Computed values

Task: estimate the HSE12s+SOC result for a W_{Nb} center (site 1 of 2) in NbSe2 (P6_3/mmc) (25% W substitution).
Answer: density of states within about 0.4 eV of the Fermi level 0.481 states/eV per atom

Q: What does HSE06 give for a N_{O} center in Ra2CaPtO6 (Fm-3m) (on 1 of 24 sublattice sites) (remark: doubtful: the cells may differ in a second way, such as a distortion that only some of them made, so their differences needn't come from the stated change)?
A: The density of states within about 0.4 eV of the Fermi level is 0.377 states/eV per atom.

Task: estimate the r2SCAN+D3(BJ)-ATM+SOC result for a neutral Va_{Au} center (site 3 of 3) in Ba3Au4 (R-3) (28-site supercell).
Answer: density of states within about 0.4 eV of the Fermi level 0.569 states/eV per atom

Q: What does r²SCAN give for a neutral Na_{Tl} center (next to 5 K, 1 Na and 6 Tl) in K8Na3Tl13 (R-3m) (24-site supercell)?
A: The density of states within about 0.4 eV of the Fermi level is 0.389 states/eV per atom.

Task: estimate the GGA-PBEsol result for a Zr_{Ti} center (4-fold site) in Ti8C5 (R-3m) (3.12% Zr substitution).
Answer: density of states within about 0.4 eV of the Fermi level 0.506 states/eV per atom

Q: What does MS-PBEl give for an Au_{Pt} center (4-fold site) in Y2Pt3ZnGa4 (C222) (on 1 of 9 sublattice sites)?
A: The density of states within about 0.4 eV of the Fermi level is 0.476 states/eV per atom.

Q: What does r²SCAN give for a neutral Si vacancy (site 2 of 3) in Ti2VSi3 (Amm2) (36-atom cell)?
A: The density of states within about 0.4 eV of the Fermi level is 0.657 states/eV per atom.

Task: estimate the vdW-DF-C09 result for ordered TiS0.5SeTe0.5 (Pm).
Answer: density of states within about 0.4 eV of the Fermi level 0.385 states/eV per atom

Task: estimate the HSEsol result for an Y_{Ag} center in L12 Pt3Ag (Pm-3m) (on 1 of 8 sublattice sites).
Answer: density of states within about 0.4 eV of the Fermi level 0.651 states/eV per atom

Q: What does HSE06 give for a Ca_{Pd} center in delta-Pd2Al3 (on 1 of 18 sublattice sites)?
A: The density of states within about 0.4 eV of the Fermi level is 0.206 states/eV per atom.

Task: estimate the WC result for In3GaSb4 (C2).
Answer: density of states within about 0.4 eV of the Fermi level 0.440 states/eV per atom

Task: estimate the r2SCAN+SOC result for a Sb_{Bi} center in Pd6ZnBi (P4/mmm) (on 1 of 4 sublattice sites).
Answer: density of states within about 0.4 eV of the Fermi level 0.653 states/eV per atom